Simulation summary

| formula | symmetry | functional | bulk modulus in the Reuss approximation at T = 300 K from the r2SCAN meta-GGA [GPa] |
|---|---|---|---|
| RaAc2O4 | No. 227 | r²SCAN, Reuss's bound at 300 K | 79.6 |
| Rh4As3 | No. 62 | r²SCAN, Reuss's bound at 300 K | 174.8 |